First-principles data

## WRhAl (P3112)
SevenNet-l3i5 (machine-learned potential) results
elastic stiffness coefficient c44: 37.00 GPa
isotropic Poisson ratio (VRH): 0.394
isotropic aggregate V_P: 5.002 km s⁻¹
polycrystalline shear wave velocity: 2.091 km s⁻¹
θ_D^el: 285.9 K

## YIrH6 (R-3m)
PET-OMat-S (machine-learned potential) results
elastic stiffness coefficient c44: 23.34 GPa
isotropic Poisson ratio (VRH): 0.288
isotropic aggregate V_P: 4.164 km s⁻¹
polycrystalline shear wave velocity: 2.272 km s⁻¹
θ_D^el: 370.6 K

## TiNb4AlC2 (P-6m2)
MACE-MPA-0 (machine-learned potential) results
elastic stiffness coefficient c44: 46.94 GPa
isotropic Poisson ratio (VRH): 0.362
isotropic aggregate V_P: 6.200 km s⁻¹
polycrystalline shear wave velocity: 2.880 km s⁻¹
θ_D^el: 391.7 K

## rhombohedral AlW3Zr2 (#166)
SevenNet-0 (machine-learned potential) results
elastic stiffness coefficient c44: 40.24 GPa
isotropic Poisson ratio (VRH): 0.385
isotropic aggregate V_P: 4.719 km s⁻¹
polycrystalline shear wave velocity: 2.041 km s⁻¹
θ_D^el: 259.2 K